| Formula | Case | Theory | d(Y–C) for the bond broken by the reaction [Å] | Bond order (Mayer) of the Y–C bond broken on going from reactants to products | d(H–Cl) for the bond broken by the reaction [Å] | Bond order (Mayer) of the H–Cl bond broken on going from reactants to products | Y-Cl bond distance (bond that forms during the reaction) [Å] | Y-Cl Mayer bond order (bond formed by the reaction) |
|---|---|---|---|---|---|---|---|---|
| the product complex of the gas-phase protolysis YCp3 + HCl → YCp2Cl + CpH | singlet | ωB97X-D3(BJ) | 2.84 | 0.31 | 2.93 | 0.00 | 2.52 | 0.94 |